Computed values

Q: What does HSE06 hybrid DFT give for orthorhombic Ni2PdO4 (Cmmm, No. 65)?
A: The calculated least direct gap is 3.32 eV.

Q: What does r²SCAN+rVV10 give for triclinic Re3Te4Br (P-1, No. 2)?
A: The volume is 26 Å³ per atom.

Q: What does r2SCAN meta-GGA give for rhombohedral ordered La2ZnGa0.5Al0.5 (R-3m, No. 166)?
A: The shear modulus is 26.7 GPa, the Young's modulus is 68.1 GPa, the Poisson ratio is 0.28, the density is 6.02 g/cm³, the hydrostatic bulk modulus is 50.4 GPa and the universal anisotropy index is 0.68.

Q: What does r2SCAN meta-GGA give for tetragonal BaSr2Mg3 (P4/mmm, No. 123)?
A: The shear modulus is 11.8 GPa, the Young's modulus is 29.3 GPa, the Poisson ratio is 0.24, the density is 2.77 g/cm³, the hydrostatic bulk modulus is 19.2 GPa and the universal anisotropy index is 2.0.

Task: estimate the r²SCAN shifted to the HSE06 gap result for tetragonal YBi2O4At (P4/mmm, No. 123).
Answer: calculated onset above band gap 0.65 eV, onset of direct absorption at 10 per μm 3.20 eV, direct absorption at 589 nm 3.5 per μm and efficiency of an ideal solar cell 0.5 μm thick by direct absorption 14.4 %

Task: estimate the r²SCAN+rVV10 result for monoclinic Ba3Zn2Bi4 (C2/m, No. 12).
Answer: mean Bader charge (Ba) 1.24 e, mean Bader charge (Zn) 0.06 e and mean Bader charge (Bi) -0.96 e

Task: estimate the r²SCAN+rVV10 shifted to the HSE06 gap result for RbTl2ZnCl5 (I4/mcm).
Answer: onset of direct absorption at 1 per μm 4.20 eV, calculated onset above band gap 0.08 eV, onset of direct absorption at 10 per μm 4.86 eV, direct absorption at 589 nm 0.00 per μm and efficiency of an ideal solar cell 0.5 μm thick by direct absorption 0.0 %

Task: estimate the HSE06 hybrid DFT result for monoclinic Tl2AgTaS4 (P2_1/c, No. 14).
Answer: calculated band gap 2.8 eV

Q: What does r2SCAN meta-GGA give for monoclinic BaLa2Ni4Ga2 (C2/m, No. 12)?
A: The interband ε2 (3 eV) is 13 and the interband ε2 (5 eV) is 5.8.

Task: estimate the r2SCAN meta-GGA result for ScInAl (P-6m2).
Answer: states at the Fermi level per eV per atom of its element (Sc 3d) 0.69, states at the Fermi level per eV per atom of its element (In 5s) 0.032, states at the Fermi level per eV per atom of its element (In 5p) 0.16 and states at the Fermi level per eV per atom of its element (Al 3p) 0.19

Q: What does r²SCAN+U give for rhombohedral AlCrO3 (R-3, No. 148)?
A: The electron effective mass is 6.00 electron masses.

Task: estimate the r2SCAN meta-GGA result for tetragonal MnFe2PtN (P4/mmm, No. 123).
Answer: states at the Fermi level per eV per atom of its element (Mn 3d) 0.31, states at the Fermi level per eV per atom of its element (Fe 3d) 0.90, states at the Fermi level per eV per atom of its element (Pt 5d) 0.22 and states at the Fermi level per eV per atom of its element (N 2p) 0.11